Calculations on a C atom (in C2H6ClSi; bonded to 3 H and Si; one of 2 alike) of reacted SiMe2Cl2 (split into C2H6ClSi (on Al and Ni) and Cl (on Al and Ni)) on clean (110) surface of NiAl (coverage 1.08 per nm²) with RPBE ΔSCF on r²SCAN+rVV10 geometries (remark: its lab check passed, but had no case like this; other products may be lower) yield a C 1s binding energy (referenced to the Fermi level, calibrated to one measured line) of 283.82 eV. Calculations on the ligand transfer O* + SO2Cl2 → O-SO2Cl* + Cl*, which hands Cl to a top Si atom (originally bonded to 4 O) on amorphous SiO2 bearing 1.4 free OH groups per nm² (1.45 nm² cell) with transition-state theory on rev-vdW-DF2//r²SCAN+rVV10 (remark: not checked against measurements; one patch of a glass that a learned potential made; the site is in a strained three-membered ring; the surface is metastable, as it has a lower form) yield a base-10 logarithm of the forward rate per unoccupied site in s⁻¹, from the gas at 1 Torr, 150 °C of -18.3, a base-10 logarithm of the forward rate per unoccupied site in s⁻¹, from the gas at 1 Torr, 250 °C of -14.7, a base-10 logarithm of the forward rate per unoccupied site in s⁻¹, from the gas at 1 Torr, 350 °C of -12.3, a log10 of the first-order rate constant in s⁻¹ for reaction of the adsorbed reactant at 150 °C of -12.0, a log10 of the first-order rate constant in s⁻¹ for reaction of the adsorbed reactant at 250 °C of -7.3 and a log10 of the first-order rate constant in s⁻¹ for reaction of the adsorbed reactant at 350 °C of -4.2. Calculations on an H atom (neighbours In at 1.88 Å (which has 4 O), In at 1.92 Å (4 O); nearest O at 2.74 and 2.82 Å) at an O vacancy holding one H (charge +1; as H on metal; the missing O was bonded to 2 In and 1 Ga; nearest metals In at 2.0 Å, In at 2.2 Å, Ga at 2.9 Å, Ga at 3.1 Å and Zn at 3.2 Å) in low-density amorphous InGaZnO4 (5.53 g/cm³) with LAK on r²SCAN geometries (remark: such values missed their lab check, which had only other elements; a learned potential made the glass) yield a ²H quadrupolar coupling constant (C_Q) of 0.050 MHz and an asymmetry ηQ of the quadrupole coupling tensor of 0.41. Calculations on the H-transfer step from adsorbed CH3NHCH2CH to the Ni(111) surface, CH3NHCH2CH* → CH3NHCH2C* + H* with harmonic transition-state theory on rev-vdW-DF2 (remark: this method missed its lab check on barriers) yield a log10 of the forward rate constant in s⁻¹ at 200 °C of 9.7, a log10 of the forward rate constant in s⁻¹ at 300 °C of 10.4, a log10 of the forward rate constant in s⁻¹ at 400 °C of 10.8 and a common logarithm of the rate constant of the back reaction in s⁻¹ per site, at 300 °C and unit coverages of 7.8. With transition-state theory on r²SCAN+rVV10, we obtain for the reaction N-H* + TiCl4 → N-TiCl3* + HCl at a full inhibitor layer of acetic acid (bound by AcOH + NH2* → C2H3O2* + NH3; 4.3 per nm²) on amorphous Si3N4 with 4.3×10¹⁴ cm⁻² NH2 and 4.3×10¹⁴ cm⁻² NH (1.16 nm² cell, gas at 10 Pa) (remark: not checked against measurements; its edge-sharing tetrahedra may be unusually reactive; one patch of a glass that a learned potential made; the slab has a lower form; with estimated vibrations) a log10 of the site-normalized net reaction rate in s⁻¹ at 150 °C, with competing channels neglected of -3.0, a log10 of the site-normalized net reaction rate in s⁻¹ at 250 °C, with competing channels neglected of -2.4 and a log10 of the site-normalized net reaction rate in s⁻¹ at 350 °C, with competing channels neglected of -2.0. With r²SCAN-D4//ωB97X-D3(BJ), we obtain for the gas-phase dissociative ionization e⁻ + Htfac → CH3C(O)CHC(CF2)OH + F⁺ + 2 e⁻ (parent molecule: trifluoroacetylacetone (enol)) a thermodynamic threshold energy at 0 K of 22.23 eV. With r²SCAN+rVV10//rev-vdW-DF2, we obtain for the Ta(N(CH3)2)5 surface species on the Si-terminated (10-12) face of TaSi2 (remark: the same calculation in rev-vdW-DF2 missed its lab check) a chemisorption or physisorption energy (negative if bound) of -1.02 eV and an E_form using solid Ta and CH4, NH3 and H2 gases as references of 8.62 eV. Calculations on ZnO (wurtzite), Cd content 25% of cation sites (stress-free, one quasi-random Zn36Cd12O48 cell) with DFT-r2SCAN (remark: not checked against measurements) yield a static dielectric constant perpendicular to c at fixed strain of 9.73 and a clamped static relative permittivity along the c axis of 10.67. With DFT (LDA), we obtain for Pca2₁ ZrO2 with Gd on 3.12% and Ta on 3.12% of the cation sites (stress-free, one quasi-random Zr30GdTaO64 cell) (remark: not checked against measurements) an a lattice parameter of 5.218 angstrom, a b-axis lattice parameter of 5.023 angstrom and a c of 5.037 angstrom. Calculations on one Hf atom on free-standing monolayer 1T-PtSe2 with two Se vacancies, one in each face and as close as they can be with RPBE on r²SCAN+rVV10 geometries (remark: the same calculation in r2SCAN+rVV10 missed its lab check; a lower state that displaces an atom of the sheet isn't counted) yield a binding energy at the global-minimum site with respect to the free atom, positive if bound of 7.44 eV. With DFT-r2SCAN, we obtain for a fluorine–fluorine defect pair (F_i–F_i) in Si (charge 0, C2h symmetry, atom: the other of the defect's two F, with 2 Si as neighbours) (remark: further local modes may be missing) a bond angle θ(Si-F-Si) of 112 degrees. Calculations on gaseous In(NH3)⁻ (triplet, in loosely held pieces, anion of: ammineindium) with PBE0-D3(BJ)//ωB97X-D3(BJ) (remark: the singlet is spin-contaminated, so the true gap is probably about twice this) yield a singlet–triplet electronic energy gap (ES − ET) of 0.16 eV. With r²SCAN+rVV10, we obtain for polar Pca2₁ ZrO2 containing Gd on 6.25% of cation sites together with compensating O-site vacancies on 1.56% of O sites ((111) film at -1% biaxial strain, one quasi-random Zr30Gd2O63 cell, uniform polarization reversal with the polar and spacer layers swapping roles) (remark: this method missed its lab check; real films switch at far lower fields) an intrinsic coercive field for forward switching, from the steepest slope of the energy path of 5.2 MV/cm and an Ec,int from the path's maximum slope, backward direction of 4.3 MV/cm. With HSE06 on r²SCAN geometries, we obtain for an O vacancy (charge +1; the missing O was bonded to 1 Ga and 3 Zn; nearest metals Ga at 2.0 Å, Zn at 2.1 Å, Zn at 2.3 Å, Zn at 2.4 Å and Zn at 3.5 Å) in amorphous Ga-Zn oxide (Ga:Zn = 1:2) (remark: not checked against measurements; a learned potential made the glass; this form is never the stable one in HSE06) an RMS field spread σB of the whole In, Ga and H EPR hyperfine pattern about its center of gravity of 62.1 mT, a standard deviation of the full EPR spectrum due to In, Ga and H hyperfine splittings excluding the largest-contributing nucleus of 0.8 mT and a spin-density participation ratio normalised to a cell of about 160 atoms of 0.051. Calculations on Os on Zr's site in monoclinic ZrO2 (P21/c) (net spin 1 μB at charge -3 and 0 μB at charge -4, in a metastable form at charge -4) with DFT-HSE06 (remark: one charge is never the lowest (negative U); it has rearranged away from the named sites) yield a (-3/-4) CTL above the VBM of 5.15 eV and a (-3/-4) CTL below the CBM of 0.14 eV. With ωB97X-D3(BJ), we obtain for gaseous TiCl3(OH)⁻ (doublet, anion of: trichloro(hydroxo)titanium) a center-to-ligand d_min(Ti–Cl) of 2.304 angstrom, a largest Ti–Cl separation between centre and ligand of 2.321 angstrom, a Ti–O interatomic distance of 1.840 angstrom, a smallest ∠(Cl–Ti–Cl) of 108 degrees, a maximum Cl–Ti–Cl valence angle of 110 degrees and a θ_min(Cl–Ti–O) of 106 degrees.